We ran HSE06 hybrid DFT on the S_I defect in MgH4O2I2 (C2/m) (1-in-6 replacement) and found that its theoretical widest gap near the Fermi level is 3.009 eV, its theoretical gap between filled and empty levels is 1.641 eV, its net spin moment of the cell is 1 μB and its largest spin moment on one atom is 0.711 μB. We ran HSE06 hybrid DFT on the neutral Va_Cr defect in Al7Cr (Fm-3m) (32-atom supercell, Al-rich conditions) (remark: doubtful: it includes the strain energy of another functional's geometry) and found that its formation energy is 0.49 eV. When a neutral S-on-Se antisite (site 4 of 5) in Pt5S4Se5Te (P3m1) (45-atom cell) is calculated with rVV10, the density of states within about 0.4 eV of the Fermi level is 0.321 states/eV per atom. We ran HSE06 hybrid DFT on the NiPdCo6(11-20) surface (P3m1) (3.8 Å thick film) (remark: doubtful: the run may have ended in a false, metastable or unconverged electronic or spin state) and found that its work function is 4.10 eV. We ran PET-OMat-S (machine-learned potential) on the neutral Va_In defect in ordered In0.5Sc0.5N (Pmc2_1) (32-atom supercell, elemental reference states) and found that its formation energy is 6.33 eV. When a neutral Sn vacancy (9-fold site) in Ta4Ni5Sn5 (I-4) (28-atom cell) is calculated with DFT (PBEsol), the theoretical gap between filled and empty levels is 0.044 eV. When SnCu2S2Se (Cmc2_1) is calculated with r²SCAN+SOC, the formation energy is -0.40 eV/atom. We ran SOGGA on the ScTeSe(010) surface (Cmcm) (7.2 Å thick film) and found that its work function is 5.83 eV.